Calculated properties

At the DFT (PBEsol) level, quicksilver (Hg) (P6_3/mmc) (remark: doubtful) shows a lattice constant a of 3.244 Å.

According to DFT (PBEsol), BST 50/50 (BaSrTi2O6) (Pmm2) (+1.5% uniaxial strain along [100]) has a lattice constant a of 3.992 Å, a lattice constant b of 7.837 Å, a lattice constant c of 3.956 Å, a density of 5.591 g/cm³, a mean distance to the nearest neighbour of 2.086 Å and a shortest distance from Ba to its first shell of neighbours of 2.778 Å.

At the DFT (PBEsol) level, W2MoTaN4 (P3m1) (-1.2% uniaxial strain along [1-100]) shows a lattice constant a of 2.824 Å, a lattice constant c of 11.56 Å, a density of 14.46 g/cm³, a mean distance to the nearest neighbour of 2.152 Å, a shortest distance from Ta to its first shell of neighbours of 2.224 Å and a longest distance from Ta to its first shell of neighbours of 2.259 Å.

According to DFT (PBEsol), Zr4Nb2CN5 (Pm) (-2% biaxial strain in the (100) plane) has a lattice constant a of 5.631 Å, a lattice constant b of 3.126 Å, a lattice constant c of 7.634 Å, a density of 7.819 g/cm³, a mean distance to the nearest neighbour of 2.213 Å and a shortest distance from Nb to its first shell of neighbours of 2.197 Å.

At the DFT (PBE) level, strontium aluminum niobate (Sr2AlNbO6) (P4/mmm) shows a lattice constant a of 3.959 Å, a lattice constant c of 7.865 Å, a density of 5.268 g/cm³ and a mean distance to the nearest neighbour of 2.101 Å.

According to DFT (PBEsol), CoAgCu3 (I4mm) (+0.8% biaxial strain in the (001) plane) has a lattice constant a of 2.629 Å, a lattice constant c of 17.83 Å, a density of 9.630 g/cm³, a mean distance to the nearest neighbour of 2.513 Å, a shortest distance from Ag to its first shell of neighbours of 2.629 Å and a longest distance from Ag to its first shell of neighbours of 2.721 Å.

According to DFT (PBE), ScInN2 (R-3m) (+2% biaxial strain in the (10-10) plane) has a lattice constant a of 3.274 Å, a lattice constant c of 16.08 Å, a density of 6.171 g/cm³, a mean distance to the nearest neighbour of 2.271 Å, a shortest distance from Sc to its first shell of neighbours of 2.254 Å and a longest distance from Sc to its first shell of neighbours of 2.305 Å.

At the DFT (r2SCAN) level, hafnium(IV) silicate (HfSiO4) (I4_1md) (at 15 GPa) shows a lattice constant a of 6.238 Å, a lattice constant c of 5.903 Å, a density of 7.824 g/cm³ and a mean distance to the nearest neighbour of 1.779 Å. Experiment gives HfSiO4 (hafnon, I41/amd) at ambient pressure a density of 6.976 g/cm³ (X-ray).